Computed values

Rb6SnCl8 in No. 148 was studied in r²SCAN with spin–orbit coupling, where its spin splitting of the valence band equals 0.00 meV, its valence-band spin-splitting constant equals 0.00 eV Å, its spin splitting ΔCB equals 0.00 meV and its spin-splitting strength α in the conduction band equals 0.00 eV Å. Within r2SCAN, CsRb2NpO5 in No. 71 is found to have a me* (DOS) of 36 m₀, a Nc at 300 K of 5.5e+21 cm^-3, a gap to the next-higher conduction band of 0.64 eV, a hole effective mass mp* of 3.8 m₀, a DOS effective mass m*_DOS (holes) of 4.5 m₀ and a hole effective density of states (Nv) at 300 K of 2.4e+20 cm^-3.